Computed values

Q: What does optB88-vdW give for a neutral V(Se) center (site 3 of 4) in MoSe8TaW2 (#25) (supercell of 24 atoms)?
A: The DOS within ~0.4 eV of EF is 0.178 states/eV per atom.

Task: estimate the GGA-PBEsol result for a Hf(Ti) center in Ag3Ti (#221) (dopant: Hf, 12.5%).
Answer: DOS within ~0.4 eV of EF 1.143 states/eV per atom, spin polarisation of the electronic states near the Fermi level 41.40 %, net μ_spin per cell 15.23 μ_B and max. atomic spin moment ms 1.309 μ_B

Q: What does GGA-PBE give for O6RbW2 (#227)?
A: The DOS within ~0.4 eV of EF is 0.507 states/eV per atom.

Task: estimate the GGA-PBE result for a N(O) center in IrO2 (#136) (1-in-16 replacement) (remark: doubtful: the average over energy may be far from the value at the Fermi level itself, and can even change the other way).
Answer: DOS within ~0.4 eV of EF 0.467 states/eV per atom

Q: What does GGA-PBE give for Pb substituting for In in Ag3In (C2/m) (16.7% Pb)?
A: The DOS within ~0.4 eV of EF is 0.293 states/eV per atom.

Task: estimate the GGA-PBE result for a neutral Pb vacancy in Au2PbP2 (Cmcm) (30-atom cell).
Answer: DOS within ~0.4 eV of EF 0.343 states/eV per atom

Q: What does GFN1-xTB (tight binding) give for a neutral V(Se) center (next to 3 W) in Se4TiW (#187) (supercell of 24 atoms) (remark: doubtful: it relaxed to a cell whose proportions differ from the given one's by over 8%)?
A: The DOS within ~0.4 eV of EF is 0.583 states/eV per atom.

Q: What does r2SCAN meta-GGA give for a neutral V(N) center in CNTaW (#25) (supercell of 32 atoms) (remark: doubtful)?
A: The DOS within ~0.4 eV of EF is 0.144 states/eV per atom.